{"compound": "gas-phase dissociative electron attachment e⁻ + iPrNH2 → (CH3)2CNH2⁻ + H", "system": "parent molecule: isopropylamine", "method": "r2SCAN-D4//ωB97X-D3(BJ)", "remark": "not checked against measurements", "thermochemical reaction threshold ΔE(0 K) [eV]": 3.94}
{"compound": "electron-impact polar dissociation of Au(CO) gas to Au⁻ + CO⁺", "method": "B2GP-PLYP-D3(BJ)//ωB97X-D3(BJ)", "remark": "not checked against measurements", "thermochemical reaction threshold ΔE(0 K) [eV]": 12.52}
{"compound": "gas-phase dissociative electron attachment e⁻ + ScH(vinyl)2 → Sc(vinyl)2⁻ (rearranged) + H", "method": "ωB97M-V//ωB97X-D3(BJ)", "remark": "not checked against measurements", "thermochemical reaction threshold ΔE(0 K) [eV]": 2.73}
{"compound": "gas-phase dissociative ionization e⁻ + AlMe(NMe3) → AlMe⁺ + NMe3 + 2 e⁻", "method": "CCSD(T)//ωB97X-D3(BJ)", "remark": "not checked against measurements", "thermochemical reaction threshold ΔE(0 K) [eV]": 8.44}
{"compound": "gas-phase dissociative ionization e⁻ + Pd(allyl)H → Pd(allyl)⁺ + H + 2 e⁻", "method": "CCSD(T)//ωB97X-D3(BJ)", "remark": "not checked against measurements", "thermochemical reaction threshold ΔE(0 K) [eV]": 9.12}
{"compound": "electron-impact fragmentation of OCH2CF3 gas into the cation CF3CHO⁺ and the atomic anion H⁻", "system": "parent molecule: 2,2,2-trifluoroethoxyl radical", "method": "CCSD(T)//ωB97X-D3(BJ)", "remark": "not checked against measurements", "thermochemical reaction threshold ΔE(0 K) [eV]": 11.43}
{"compound": "the gas-phase dissociative electron attachment e⁻ + FeCpCl(CO) → FeCl(CO) + Cp⁻", "method": "PBE0-D3(BJ)//ωB97X-D3(BJ)", "remark": "not checked against measurements; a ground state's spin is unsure", "thermochemical reaction threshold ΔE(0 K) [eV]": 0.64}
{"compound": "electron-impact fragmentation of CHFBr2 gas into the cation CFBr2⁺ and the atomic anion H⁻", "method": "ωB97M-V//ωB97X-D3(BJ)", "remark": "not checked against measurements", "thermochemical reaction threshold ΔE(0 K) [eV]": 11.28}
{"compound": "gas-phase DEA reaction TiF4 + e⁻ → TiF3⁻ + F", "method": "CCSD(T)//ωB97X-D3(BJ)", "remark": "not checked against measurements; spin-contaminated", "thermochemical reaction threshold ΔE(0 K) [eV]": 4.78}
{"compound": "gas-phase dissociative ionization e⁻ + InHEt → InH + C2H5⁺ + 2 e⁻", "method": "PBE0-D3(BJ)//ωB97X-D3(BJ)", "remark": "not checked against measurements", "thermochemical reaction threshold ΔE(0 K) [eV]": 9.09}
{"compound": "gas-phase dissociative electron attachment e⁻ + SnCl3(SMe) → SnCl2(SMe) + Cl⁻", "method": "B2GP-PLYP-D3(BJ)//ωB97X-D3(BJ)", "remark": "not checked against measurements", "thermochemical reaction threshold ΔE(0 K) [eV]": 0.00}
{"compound": "gas-phase dissociative ionization e⁻ + TiH(NHMe)3 → TiH(NHMe)2⁺ + NHMe + 2 e⁻", "method": "B2GP-PLYP-D3(BJ)//ωB97X-D3(BJ)", "remark": "not checked against measurements", "thermochemical reaction threshold ΔE(0 K) [eV]": 10.13}